Simulation summary

compound  system  method  remark  result
AlHCl(ads) → AlH(ads) + Cl(ads) on Al-terminated D023-ZrAl$_{3}$(110)  -  harmonic transition-state theory on rev-vdW-DF2  this method missed its lab check on barriers  log10 of the forward rate constant in s⁻¹ (200 °C) 10.7; log10 of the forward rate constant in s⁻¹ (300 °C) 11.1; log10 of the forward rate constant in s⁻¹ (400 °C) 11.4; log10 of the backward rate constant in s⁻¹ (300 °C, per site at unit coverages) 10.7
Langmuir–Hinshelwood step IrF$_{6}$* + H* → IrF$_{5}$* + HF* on the (211) surface of Ir precovered with 5.5 H per nm²  simulation cell of 1.09 nm² in the surface plane  harmonic transition-state theory on r²SCAN+rVV10//rev-vdW-DF2  the same calculation in rev-vdW-DF2 missed its lab check on clean surfaces' barriers; only an estimate, as no saddle converged; may be too fast, as any rise to the separated fragments isn't counted  log10 of the forward rate constant in s⁻¹ (200 °C, per site at unit coverages) 4.2; log10 of the forward rate constant in s⁻¹ (300 °C, per site at unit coverages) 5.8; log10 of the forward rate constant in s⁻¹ (400 °C, per site at unit coverages) 7.0